Relaxed structures from a DFT study of Gd on Al's site in Al7BN8 (Cm)

They can include metastable forms and reference structures, such as a clean host or a free molecule. Learned potentials proposed many of the starting structures, and made any amorphous part.

A periodic cell (Al41B6GdN48, charge -4), relaxed in r2SCAN with forces of up to 0.37 eV/Å left:
96
Lattice="9.7657 0 0.0055 4.8829 -9.1373 0.0027 -0.0177 0 -10.5579" pbc="T T T"
Al 4.9 -3.08 -10.542
N 8.012 -3.051 -10.494
Al 9.878 -3.027 -10.525
N 10.34 -7.617 -9.655
Al 12.272 -7.591 -9.691
Al 2.491 -4.6 -9.691
N 5.186 -7.636 -9.634
Gd 7.408 -7.579 -9.59
N 5.536 -4.583 -9.635
Al 7.483 -4.622 -9.558
N 10.404 -4.545 -9.644
N 5.509 -1.592 -9.594
Al 7.372 -1.588 -9.58
Al 2.513 -1.541 -9.638
N 10.386 -1.475 -9.624
N 3.072 -4.688 -7.877
Al 5 -4.573 -7.854
Al 9.728 -4.623 -7.894
Al 4.88 -7.593 -7.818
Al 9.794 -7.557 -7.826
N 12.753 -7.48 -7.83
N 7.93 -1.555 -7.757
N 3.03 -1.456 -7.775
Al 4.937 -1.493 -7.828
Al 9.843 -1.536 -7.832
N 7.861 -4.188 -7.669
N 7.968 -7.917 -7.451
Al 7.492 -6.052 -7.091
B 12.236 -6.085 -7.054
N 10.428 -9.119 -6.977
N 5.587 -6.097 -7.002
N 10.616 -6.063 -7.014
Al 2.495 -3.117 -6.979
N 10.416 -3.079 -7.006
N 5.677 -2.996 -6.982
N 0.8 -0.013 -6.985
Al 12.255 -9.072 -6.937
B 7.347 -2.947 -6.941
B 2.488 -0.037 -6.882
N 12.767 -6.088 -5.609
N 7.878 -2.965 -5.359
Al 9.779 -9.124 -5.254
Al 4.868 -6.09 -5.255
N 8.046 -6.058 -5.279
Al 9.927 -6.08 -5.259
Al 9.783 -3.061 -5.275
N 2.991 -0.091 -5.296
N 12.9 -9.072 -5.2
N 3.124 -3.115 -5.237
Al 4.991 -3.033 -5.247
Al 0.121 -0.002 -5.237
N 5.54 -7.604 -4.372
Al 7.413 -7.583 -4.4
N 10.415 -7.623 -4.356
N 5.522 -4.567 -4.382
Al 7.39 -4.56 -4.42
N 10.425 -4.545 -4.355
Al 12.35 -7.476 -4.263
Al 2.583 -4.704 -4.285
Al 2.489 -1.631 -4.335
N 10.373 -1.559 -4.34
N 5.503 -1.495 -4.337
Al 7.386 -1.444 -4.322
Al 4.886 -7.564 -2.61
Al 9.881 -7.61 -2.577
N 7.96 -7.503 -2.569
Al 4.878 -4.615 -2.617
N 7.947 -4.649 -2.625
Al 9.874 -4.572 -2.585
Al 4.943 -1.567 -2.564
Al 9.833 -1.501 -2.561
N 3.035 -1.638 -2.533
N 7.929 -1.467 -2.49
N 12.777 -7.967 -2.401
N 3.006 -4.24 -2.424
Al 12.347 -6.096 -1.916
B 7.396 -6.01 -1.794
Al 2.518 -0.001 -1.754
N 5.547 -9.105 -1.715
N 5.734 -6.083 -1.739
N 10.476 -6.09 -1.743
N 5.546 -3.088 -1.716
Al 7.393 -3.102 -1.682
B 2.483 -3.001 -1.695
N 10.573 -3.009 -1.709
N 5.709 -0.052 -1.747
B 7.345 -0.085 -1.702
N 7.969 -5.884 -0.406
N 12.851 -6.077 -0.068
N 3.015 -3.052 -0.09
N 3.262 -0.211 -0.1
N 7.819 -0.079 -0.088
Al 4.942 -6.069 -0.014
Al 9.795 -6.042 -0.005
Al 5.084 -0.066 0.003
Al 9.7 -0.016 -0.013

A periodic cell (Al41B6GdN48, charge -3, atomic moments summing to 0.4 μB), relaxed in r2SCAN with forces of up to 0.31 eV/Å left:
96
Lattice="9.7657 0 0.0055 4.8829 -9.1373 0.0027 -0.0177 0 -10.5579" pbc="T T T"
Al 9.755 -6.045 -10.543
Al 4.902 -3.077 -10.542
N 8.021 -3.049 -10.503
Al 9.886 -3.035 -10.529
Al 12.269 -7.593 -9.665
Al 2.489 -4.606 -9.665
Al 2.519 -1.555 -9.656
N 5.192 -7.642 -9.637
Gd 7.416 -7.598 -9.587
N 10.34 -7.62 -9.648
N 5.532 -4.581 -9.64
Al 7.477 -4.618 -9.567
N 10.404 -4.55 -9.639
N 5.516 -1.591 -9.604
Al 7.377 -1.584 -9.595
N 10.392 -1.481 -9.633
Al 5.002 -4.57 -7.859
Al 9.727 -4.629 -7.893
Al 4.885 -7.6 -7.823
Al 9.792 -7.555 -7.822
N 12.758 -7.474 -7.799
N 3.072 -4.701 -7.846
N 7.932 -1.556 -7.774
N 3.031 -1.461 -7.793
Al 4.937 -1.493 -7.84
Al 9.844 -1.54 -7.842
N 7.857 -4.196 -7.678
N 7.966 -7.916 -7.446
Al 7.496 -6.055 -7.098
N 10.425 -9.122 -6.98
N 5.591 -6.099 -7.017
N 10.626 -6.066 -6.995
B 12.234 -6.09 -7.021
Al 2.49 -3.107 -6.993
N 10.412 -3.082 -7.01
N 5.677 -2.997 -6.989
B 7.338 -2.955 -6.954
N 0.8 -0.015 -6.989
Al 12.251 -9.088 -6.948
B 2.477 -0.033 -6.884
N 12.781 -6.091 -5.52
N 7.868 -2.973 -5.365
Al 9.765 -9.131 -5.263
Al 4.901 -6.091 -5.289
N 8.034 -6.059 -5.279
Al 9.908 -6.083 -5.258
N 3.12 -3.098 -5.253
Al 9.769 -3.059 -5.286
Al 4.989 -3.032 -5.256
N 2.979 -0.089 -5.298
N 12.895 -9.096 -5.214
Al 0.118 -0.007 -5.244
N 5.522 -7.597 -4.372
Al 7.404 -7.584 -4.407
N 10.402 -7.628 -4.357
N 5.504 -4.576 -4.381
Al 7.381 -4.561 -4.427
N 10.409 -4.544 -4.355
Al 12.309 -7.551 -4.309
Al 2.541 -4.634 -4.331
Al 2.481 -1.624 -4.344
N 10.368 -1.562 -4.346
N 5.499 -1.497 -4.343
Al 7.38 -1.459 -4.331
Al 4.939 -7.604 -2.598
Al 9.856 -7.608 -2.579
N 7.943 -7.513 -2.576
Al 4.927 -4.577 -2.604
N 7.93 -4.644 -2.628
Al 9.851 -4.579 -2.586
Al 4.948 -1.555 -2.571
Al 9.84 -1.516 -2.567
N 3.032 -4.331 -2.471
N 3.037 -1.677 -2.542
N 7.934 -1.437 -2.498
N 12.806 -7.881 -2.447
N 5.706 -6.082 -1.753
Al 12.301 -6.1 -1.824
B 7.38 -6.007 -1.796
Al 2.527 -0.027 -1.759
N 5.723 -0.031 -1.761
N 5.557 -9.127 -1.713
N 10.452 -6.093 -1.734
N 5.555 -3.066 -1.713
Al 7.4 -3.081 -1.683
B 2.485 -3.041 -1.712
N 10.586 -3.033 -1.722
B 7.349 -0.053 -1.717
N 7.944 -5.89 -0.408
N 3.016 -3.08 -0.113
N 3.275 -0.225 -0.114
N 7.822 -0.059 -0.111
Al 4.944 -6.072 -0.007
N 12.848 -6.082 -0.036
Al 5.095 -0.063 -0.002
Al 9.705 -0.023 -0.011

A periodic cell (Al41B6GdN48), relaxed in r2SCAN with forces of up to 0.26 eV/Å left:
96
Lattice="9.7657 0 0.0055 4.8829 -9.1373 0.0027 -0.0177 0 -10.5579" pbc="T T T"
Al 9.89 -9.13 -10.548
N 12.893 -6.08 -10.545
Al 4.864 -3.03 -10.541
N 8.013 -3.013 -10.536
Al 9.886 -3.039 -10.517
N 3.14 -0.004 -10.545
N 5.575 -7.624 -9.928
Al 7.428 -7.547 -9.795
N 10.359 -7.575 -9.684
Al 12.221 -7.567 -9.665
Al 7.38 -4.517 -9.657
Al 2.484 -4.603 -9.648
N 10.366 -4.595 -9.637
N 5.494 -4.538 -9.641
Al 2.482 -1.469 -9.62
N 5.476 -1.53 -9.626
Al 7.36 -1.529 -9.649
N 10.361 -1.471 -9.601
N 7.922 -7.318 -8.044
Al 9.764 -7.555 -7.908
Al 9.812 -4.59 -7.869
Al 4.955 -4.503 -7.857
Gd 5.152 -7.694 -7.807
N 12.637 -7.463 -7.81
N 3.04 -4.726 -7.817
N 7.919 -4.298 -7.812
Al 9.791 -1.665 -7.835
N 7.9 -1.584 -7.802
Al 4.952 -1.484 -7.848
N 3.043 -1.489 -7.736
N 10.341 -9.084 -7.006
Al 12.185 -9.099 -6.982
N 10.565 -6.078 -7.006
B 12.172 -6.115 -7.036
Al 7.431 -5.916 -6.988
Al 2.484 -3.159 -6.959
N 10.419 -3.138 -6.975
N 5.704 -2.974 -7.011
B 7.33 -3.006 -7.01
N 5.617 -5.831 -6.849
N 0.934 -0.407 -6.781
B 2.371 -0.545 -6.696
N 12.749 -6.108 -5.37
N 7.863 -3.04 -5.403
N 8.037 -6.094 -5.252
Al 9.906 -6.106 -5.253
Al 9.757 -3.091 -5.263
Al 5.015 -3.041 -5.257
N 2.996 -0.114 -5.345
Al 4.885 -0.015 -5.271
N 8.003 -0.009 -5.266
Al 4.874 -6.037 -5.219
N 3.132 -3.083 -5.24
Al 0.096 -0.094 -5.144
N 10.38 -7.658 -4.361
Al 12.26 -7.651 -4.359
N 5.498 -7.611 -4.403
Al 7.383 -7.603 -4.399
Al 7.377 -4.597 -4.37
Al 7.371 -1.506 -4.364
Al 2.494 -4.568 -4.346
N 5.503 -4.552 -4.317
N 10.39 -4.568 -4.342
Al 2.487 -1.641 -4.281
N 10.373 -1.634 -4.285
N 5.5 -1.501 -4.349
Al 4.982 -7.62 -2.597
Al 9.835 -7.607 -2.589
N 7.925 -7.509 -2.557
Al 9.845 -4.581 -2.576
Al 4.949 -4.52 -2.572
Al 4.971 -1.531 -2.569
N 12.823 -7.744 -2.525
N 7.932 -4.665 -2.547
N 3.04 -4.437 -2.502
N 3.056 -1.678 -2.484
Al 9.823 -1.555 -2.545
N 7.918 -1.395 -2.521
N 5.715 -6.054 -1.804
B 7.35 -6.028 -1.758
N 0.67 -0.027 -1.779
N 10.599 -9.131 -1.744
B 12.226 -9.133 -1.723
N 10.44 -6.096 -1.741
Al 12.275 -6.098 -1.709
B 2.463 -3.051 -1.693
N 10.597 -3.061 -1.701
N 5.55 -3.031 -1.69
Al 7.387 -3.038 -1.701
Al 2.508 -0.009 -1.715
N 7.891 -6.011 -0.24
N 12.753 -9.13 -0.13
Al 5.021 -6.051 -0.055
N 2.982 -3.036 -0.089
Al 0.004 -0.009 -0.075
Al 9.775 -6.073 -0.033

A periodic cell (Al41B6GdN48, charge +2), relaxed in r2SCAN with forces of up to 0.24 eV/Å left:
96
Lattice="9.7657 0 0.0055 4.8829 -9.1373 0.0027 -0.0177 0 -10.5579" pbc="T T T"
Al 4.768 -6.076 -10.532
Al 4.828 -3.081 -10.525
N 7.984 -3.067 -10.537
Al 9.854 -3.019 -10.5
N 3.138 -0.004 -10.492
Al 12.203 -7.642 -9.919
N 10.254 -7.571 -9.723
Al 8.202 -7.522 -9.745
Al 7.345 -4.569 -9.651
N 4.521 -7.731 -9.622
Al 2.435 -4.562 -9.608
N 5.438 -4.614 -9.606
N 10.348 -4.546 -9.597
N 5.443 -1.596 -9.601
Al 7.304 -1.625 -9.637
Al 2.472 -1.47 -9.592
N 10.342 -1.448 -9.571
N 13.222 -7.894 -8.406
N 8.094 -7.238 -7.965
Gd 5.825 -7.785 -7.933
Al 9.791 -4.543 -7.856
Al 9.941 -7.497 -7.827
Al 4.97 -4.553 -7.805
N 7.915 -4.307 -7.809
N 7.896 -1.71 -7.805
Al 9.777 -1.667 -7.813
Al 5 -1.478 -7.82
N 3.034 -4.685 -7.734
N 3.078 -1.436 -7.699
N 10.521 -9.043 -7.053
Al 7.524 -0.011 -7.141
N 10.681 -6.003 -6.964
N 10.432 -3.123 -6.951
N 5.695 -3.002 -6.993
B 7.335 -3.014 -7.013
N 5.651 -5.927 -6.865
Al 7.482 -5.835 -6.905
Al 2.492 -3.068 -6.919
B 12.135 -5.664 -6.761
N 0.96 -0.451 -6.721
B 2.403 -0.587 -6.612
N 12.748 -6.011 -5.412
N 7.862 -3.041 -5.396
N 12.906 -9.099 -5.341
N 3.043 -0.089 -5.335
Al 4.953 -0.001 -5.306
Al 4.903 -6.059 -5.237
N 8.057 -6.072 -5.199
Al 9.907 -6.07 -5.198
N 3.131 -3.028 -5.209
Al 5.016 -3.048 -5.236
Al 9.754 -3.05 -5.238
Al 0.094 -0.051 -5.13
N 5.511 -7.596 -4.361
Al 7.39 -7.59 -4.36
N 10.385 -7.64 -4.384
Al 12.259 -7.622 -4.404
N 5.502 -1.496 -4.369
Al 7.369 -1.481 -4.42
N 5.482 -4.577 -4.29
Al 7.358 -4.58 -4.335
Al 2.497 -4.483 -4.293
N 10.397 -4.526 -4.329
Al 2.475 -1.596 -4.241
N 10.362 -1.586 -4.249
N 12.818 -7.653 -2.605
Al 4.939 -7.609 -2.569
Al 9.815 -7.616 -2.615
Al 9.799 -4.546 -2.586
Al 4.915 -1.57 -2.602
N 7.877 -1.418 -2.568
N 7.9 -7.505 -2.513
N 7.892 -4.685 -2.521
Al 4.951 -4.557 -2.525
N 3.037 -4.378 -2.489
Al 9.8 -1.525 -2.519
N 3.01 -1.646 -2.44
N 10.41 -6.08 -1.818
Al 12.235 -6.046 -1.81
B 7.229 -0.184 -1.763
N 5.648 -0.032 -1.815
N 5.492 -9.128 -1.661
N 5.678 -6.11 -1.655
B 7.345 -6.077 -1.707
Al 7.354 -3.059 -1.704
B 2.435 -3.03 -1.676
N 5.519 -3.039 -1.673
N 10.562 -3.045 -1.679
Al 7.341 -9.118 -1.65
N 7.654 -0.156 -0.276
N 7.935 -6.033 -0.208
N 12.69 -5.995 -0.053
Al 9.894 -5.943 -0.108
N 2.955 -3.02 -0.051
Al 5.084 -0.109 -0.043
Al 9.538 -0.122 -0.048

A periodic cell (Al41B6GdN48, charge +2, atomic moments summing to 1.5 μB), relaxed in r2SCAN with forces of up to 0.30 eV/Å left:
96
Lattice="9.7657 0 0.0055 4.8829 -9.1373 0.0027 -0.0177 0 -10.5579" pbc="T T T"
Al 4.864 -3.036 -10.55
N 12.902 -6.084 -10.546
N 8.018 -3.021 -10.537
Al 9.89 -3.044 -10.527
N 3.124 -0.008 -10.532
N 5.537 -7.633 -9.819
Al 7.378 -7.572 -9.827
Al 12.184 -7.575 -9.776
N 10.343 -7.58 -9.697
Al 2.49 -4.604 -9.654
Al 7.371 -4.511 -9.668
Al 7.359 -1.541 -9.661
N 10.376 -4.6 -9.639
N 5.491 -4.538 -9.638
Al 2.476 -1.485 -9.625
N 5.477 -1.537 -9.626
N 10.363 -1.482 -9.608
N 8.022 -7.24 -8.08
Al 9.886 -7.557 -7.911
Al 9.818 -4.562 -7.886
Al 4.972 -4.514 -7.86
Al 9.81 -1.657 -7.851
Al 4.947 -1.513 -7.859
Gd 4.921 -7.701 -7.766
N 12.435 -7.442 -7.811
N 3.051 -4.728 -7.804
N 7.929 -4.324 -7.823
N 7.91 -1.598 -7.806
N 3.045 -1.475 -7.727
N 10.32 -9.098 -7.006
N 10.586 -6.056 -6.993
B 12.181 -6.015 -6.966
N 10.431 -3.124 -6.973
N 5.717 -2.992 -7.006
B 7.331 -3.013 -6.991
N 5.598 -5.904 -6.884
Al 7.4 -5.884 -6.949
Al 2.495 -3.151 -6.949
Al 7.258 -0.063 -6.944
N 0.952 -0.333 -6.826
B 2.378 -0.56 -6.686
N 12.758 -6.102 -5.399
N 7.869 -3.047 -5.407
N 2.995 -0.11 -5.359
N 8.034 -6.105 -5.253
Al 9.765 -3.091 -5.259
Al 4.88 -0.021 -5.251
N 8.026 -0.002 -5.286
Al 9.898 -6.109 -5.225
Al 4.893 -6.038 -5.21
N 3.143 -3.082 -5.238
Al 5.024 -3.044 -5.246
Al 0.123 -0.086 -5.14
N 10.384 -7.662 -4.363
Al 12.263 -7.653 -4.36
N 5.497 -7.607 -4.39
Al 7.377 -7.605 -4.379
Al 7.387 -4.599 -4.351
N 5.516 -1.502 -4.354
Al 7.387 -1.507 -4.357
Al 2.502 -4.559 -4.335
N 5.515 -4.561 -4.319
N 10.396 -4.571 -4.344
Al 2.496 -1.647 -4.272
N 10.384 -1.627 -4.296
Al 4.977 -7.626 -2.585
Al 9.843 -7.61 -2.582
Al 9.855 -4.582 -2.572
Al 4.963 -4.53 -2.565
Al 4.98 -1.539 -2.57
N 12.821 -7.745 -2.531
N 7.928 -7.505 -2.543
N 7.941 -4.68 -2.534
N 3.053 -4.438 -2.503
N 3.065 -1.677 -2.482
Al 9.835 -1.55 -2.545
N 7.928 -1.395 -2.525
N 5.721 -6.071 -1.784
B 7.347 -6.05 -1.767
N 0.675 -0.022 -1.758
N 10.448 -6.099 -1.735
Al 12.283 -6.09 -1.722
B 2.467 -3.053 -1.692
N 10.605 -3.06 -1.707
N 5.559 -3.036 -1.692
Al 7.394 -3.042 -1.703
Al 2.512 -0.018 -1.718
N 5.718 0.001 -1.745
B 7.342 -0.004 -1.745
N 7.883 -6.024 -0.207
N 2.984 -3.041 -0.088
N 7.87 -0.001 -0.135
Al 9.771 -0.016 -0.055
Al 5.03 -6.059 -0.037
Al 9.766 -6.061 -0.042
Al 5.008 -0.014 -0.003

A periodic cell (Al41B6GdN48, charge -2), relaxed in r2SCAN with forces of up to 0.31 eV/Å left:
96
Lattice="9.7657 0 0.0055 4.8829 -9.1373 0.0027 -0.0177 0 -10.5579" pbc="T T T"
N 7.99 -9.129 -10.512
Al 4.852 -3.037 -10.536
N 7.988 -3.026 -10.511
Al 9.86 -3.026 -10.502
Al 4.975 -0.007 -10.543
N 5.558 -7.616 -9.88
Al 7.412 -7.535 -9.763
N 10.344 -7.583 -9.701
Al 12.214 -7.576 -9.734
Al 2.483 -4.6 -9.703
N 10.36 -4.589 -9.646
N 5.494 -4.545 -9.626
Al 7.376 -4.535 -9.641
Al 2.466 -1.457 -9.579
N 5.461 -1.538 -9.603
Al 7.346 -1.543 -9.615
N 10.345 -1.464 -9.578
N 7.913 -7.317 -8.019
Al 9.758 -7.553 -7.92
N 12.605 -7.496 -7.896
N 3.04 -4.706 -7.887
Al 9.808 -4.59 -7.876
Gd 5.106 -7.66 -7.751
Al 4.948 -4.506 -7.841
N 7.916 -4.298 -7.798
Al 9.789 -1.658 -7.812
N 7.894 -1.591 -7.769
Al 4.94 -1.486 -7.827
N 3.035 -1.495 -7.698
B 12.173 -6.13 -7.088
N 10.332 -9.08 -6.999
Al 12.178 -9.078 -6.966
N 10.539 -6.081 -7.043
Al 7.423 -5.914 -6.96
N 10.422 -3.142 -6.969
N 5.701 -2.97 -6.995
B 7.339 -2.994 -6.986
Al 2.49 -3.198 -6.932
N 5.613 -5.808 -6.791
N 0.932 -0.4 -6.767
B 2.371 -0.55 -6.664
N 12.707 -6.124 -5.623
N 7.882 -3.03 -5.393
Al 9.938 -6.107 -5.258
N 3.005 -0.132 -5.323
Al 4.901 -0.003 -5.25
N 12.885 -9.107 -5.242
N 8.056 -6.093 -5.236
N 3.133 -3.137 -5.205
Al 9.782 -3.106 -5.242
Al 5.013 -3.044 -5.238
Al 4.798 -6.03 -5.131
Al 0.093 -0.093 -5.124
N 10.403 -7.651 -4.353
N 5.522 -7.63 -4.402
Al 7.393 -7.603 -4.375
Al 12.329 -7.514 -4.287
Al 2.571 -4.72 -4.256
Al 7.393 -4.595 -4.348
N 10.42 -4.58 -4.333
N 5.538 -4.524 -4.307
Al 2.488 -1.678 -4.253
N 10.37 -1.637 -4.268
N 5.498 -1.499 -4.337
Al 7.373 -1.484 -4.346
Al 4.878 -7.558 -2.619
Al 9.874 -7.616 -2.578
Al 4.859 -4.584 -2.589
Al 9.887 -4.568 -2.564
Al 4.95 -1.554 -2.552
N 7.948 -7.492 -2.534
N 7.96 -4.676 -2.53
N 3.042 -1.604 -2.463
N 7.903 -1.464 -2.507
Al 9.803 -1.529 -2.526
N 12.759 -7.95 -2.426
N 2.983 -4.227 -2.385
Al 12.351 -6.093 -1.897
N 5.527 -9.119 -1.769
N 5.748 -6.06 -1.774
B 7.367 -6.04 -1.751
Al 7.367 -9.102 -1.699
N 10.474 -6.095 -1.748
N 5.527 -3.071 -1.688
Al 7.367 -3.081 -1.691
N 10.563 -3.011 -1.669
B 7.331 -0.065 -1.698
N 5.683 -0.04 -1.719
B 2.453 -2.98 -1.648
N 7.905 -6.017 -0.221
Al 14.637 -9.131 -0.051
Al 5.008 -6.055 -0.054
Al 9.794 -6.074 -0.053
N 12.902 -6.08 -0.063
N 7.859 -0.044 -0.094
N 2.973 -2.984 -0.039

A periodic cell (Al41B6GdN48, charge -4), relaxed in r2SCAN with forces of up to 0.24 eV/Å left:
96
Lattice="9.7657 0 0.0055 4.8829 -9.1373 0.0027 -0.0177 0 -10.5579" pbc="T T T"
N 7.997 -9.095 -10.507
N 7.996 -3.09 -10.492
Al 4.89 -3.049 -10.536
Al 9.867 -3.038 -10.506
Al 4.973 -0.016 -10.54
N 5.592 -7.615 -9.881
N 10.323 -7.603 -9.68
Al 12.199 -7.578 -9.732
Al 2.507 -4.596 -9.705
N 10.395 -4.581 -9.658
Al 7.47 -7.473 -9.609
Al 7.441 -4.687 -9.557
N 5.514 -4.556 -9.634
Al 7.378 -1.576 -9.609
Al 2.488 -1.451 -9.599
N 5.495 -1.543 -9.617
N 10.359 -1.474 -9.6
Al 9.693 -7.567 -7.892
N 12.578 -7.479 -7.901
N 3.064 -4.694 -7.89
Al 9.745 -4.63 -7.899
Gd 5.053 -7.654 -7.774
Al 4.991 -4.495 -7.844
Al 9.821 -1.642 -7.808
N 3.058 -1.512 -7.772
Al 4.936 -1.479 -7.842
N 7.915 -1.547 -7.769
N 7.76 -7.989 -7.666
N 7.891 -4.186 -7.713
B 12.185 -6.118 -7.102
Al 7.489 -6.021 -7.141
N 10.355 -9.088 -6.987
Al 12.188 -9.064 -6.965
N 10.543 -6.091 -7.032
N 10.425 -3.161 -6.991
Al 2.5 -3.144 -6.965
B 7.352 -2.951 -6.958
N 5.701 -2.941 -6.985
B 2.468 -0.184 -6.895
N 5.664 -5.824 -6.83
N 0.912 -0.357 -6.81
N 12.74 -6.111 -5.645
N 7.896 -2.982 -5.363
N 8.066 -6.087 -5.311
Al 9.936 -6.096 -5.264
Al 9.801 -3.093 -5.26
N 3.028 -0.085 -5.308
Al 9.787 -9.122 -5.241
N 12.897 -9.087 -5.233
Al 4.839 -6.025 -5.18
N 3.136 -3.115 -5.217
Al 5.01 -3.019 -5.246
Al 0.123 -0.089 -5.174
N 5.528 -7.619 -4.418
Al 7.411 -7.593 -4.428
Al 7.403 -4.587 -4.421
N 10.433 -7.629 -4.35
Al 12.354 -7.485 -4.285
Al 2.586 -4.708 -4.277
N 10.435 -4.573 -4.339
N 5.54 -4.516 -4.334
Al 2.505 -1.618 -4.307
N 10.384 -1.622 -4.28
N 5.513 -1.485 -4.327
Al 7.391 -1.461 -4.327
Al 4.887 -7.567 -2.638
Al 9.883 -7.604 -2.581
N 7.956 -7.492 -2.592
N 7.967 -4.672 -2.595
Al 4.876 -4.578 -2.608
Al 9.89 -4.574 -2.572
Al 4.956 -1.549 -2.552
N 3.049 -1.589 -2.477
N 7.921 -1.467 -2.485
Al 9.826 -1.527 -2.537
N 12.773 -7.953 -2.418
N 3.001 -4.222 -2.402
Al 12.355 -6.088 -1.899
N 5.542 -9.116 -1.776
N 5.737 -6.066 -1.817
B 7.381 -6.071 -1.816
Al 7.384 -9.071 -1.695
N 10.477 -6.093 -1.724
N 5.545 -3.072 -1.701
Al 7.388 -3.112 -1.682
B 2.477 -2.97 -1.662
N 10.574 -3.013 -1.68
B 7.353 -0.07 -1.687
N 5.692 -0.035 -1.716
N 7.889 -6.057 -0.353
Al 4.903 -9.126 -0.053
Al 5.047 -6.063 -0.068
N 12.921 -6.089 -0.066
N 3.004 -2.982 -0.07
N 7.878 -0.049 -0.088
Al 9.745 -6.076 -0.011

A periodic cell (Al41B6GdN48, charge -3, atomic moments summing to 0.5 μB), relaxed in r2SCAN with forces of up to 0.28 eV/Å left:
96
Lattice="9.7657 0 0.0055 4.8829 -9.1373 0.0027 -0.0177 0 -10.5579" pbc="T T T"
N 8 -9.136 -10.512
Al 4.851 -3.043 -10.533
N 7.987 -3.039 -10.518
Al 9.863 -3.029 -10.499
Al 4.984 -0.012 -10.54
N 5.578 -7.615 -9.91
Al 7.425 -7.543 -9.762
N 10.348 -7.584 -9.704
Al 12.224 -7.564 -9.718
Al 2.479 -4.598 -9.694
N 5.484 -4.553 -9.62
N 10.357 -4.591 -9.645
Al 7.367 -4.542 -9.636
Al 7.346 -1.559 -9.61
Al 2.474 -1.462 -9.568
N 5.461 -1.545 -9.611
N 10.364 -1.487 -9.587
N 7.926 -7.347 -8.015
Al 9.786 -7.548 -7.911
N 12.585 -7.386 -7.885
N 3.017 -4.666 -7.878
Al 9.79 -4.555 -7.871
Gd 5.123 -7.729 -7.797
Al 4.922 -4.53 -7.827
N 7.896 -4.346 -7.798
N 7.812 -1.72 -7.759
Al 4.98 -1.489 -7.82
Al 9.714 -1.537 -7.814
N 3.076 -1.477 -7.697
B 12.157 -6.093 -7.09
N 10.398 -9.075 -7.01
Al 12.293 -9.077 -7.039
N 10.512 -6.045 -7.034
Al 7.404 -5.949 -6.957
N 10.392 -3.08 -6.993
N 5.67 -3.003 -6.987
B 7.303 -3.037 -7.002
Al 2.466 -3.151 -6.942
N 5.59 -5.834 -6.785
N 1.006 -0.402 -6.725
B 2.426 -0.536 -6.648
N 12.69 -6.096 -5.606
N 7.871 -3.051 -5.385
Al 9.834 -9.136 -5.262
Al 9.929 -6.096 -5.256
Al 9.772 -3.09 -5.258
N 3.058 -0.119 -5.303
N 12.896 -9.108 -5.246
N 8.047 -6.1 -5.229
N 3.116 -3.121 -5.207
Al 4.998 -3.048 -5.238
Al 4.793 -6.038 -5.137
Al 0.105 -0.088 -5.129
N 5.527 -7.631 -4.384
Al 7.399 -7.608 -4.368
N 10.41 -7.64 -4.351
Al 7.383 -1.493 -4.362
Al 12.332 -7.515 -4.296
Al 2.561 -4.704 -4.266
Al 7.381 -4.599 -4.35
N 10.411 -4.565 -4.337
N 5.525 -4.527 -4.303
Al 2.49 -1.66 -4.256
N 10.372 -1.631 -4.261
N 5.508 -1.505 -4.338
Al 4.871 -7.56 -2.61
Al 9.875 -7.618 -2.578
Al 4.85 -4.594 -2.59
Al 9.883 -4.565 -2.568
Al 4.949 -1.557 -2.557
N 7.949 -7.494 -2.525
N 7.957 -4.683 -2.53
N 3.039 -1.6 -2.462
N 7.898 -1.471 -2.511
Al 9.797 -1.527 -2.522
N 12.751 -7.958 -2.427
N 2.975 -4.223 -2.392
Al 12.356 -6.095 -1.904
N 5.518 -9.123 -1.754
N 5.753 -6.058 -1.774
N 10.475 -6.093 -1.752
Al 7.359 -9.102 -1.688
B 7.37 -6.044 -1.747
N 5.521 -3.076 -1.69
Al 7.362 -3.087 -1.695
N 10.559 -3.013 -1.671
B 7.325 -0.072 -1.693
N 5.677 -0.043 -1.723
B 2.451 -2.977 -1.649
N 7.913 -6.019 -0.216
Al 5.011 -6.058 -0.056
Al 9.802 -6.074 -0.052
N 12.905 -6.073 -0.07
N 7.844 -0.049 -0.104
N 2.976 -2.989 -0.045
Al 9.744 -0.008 -0.022
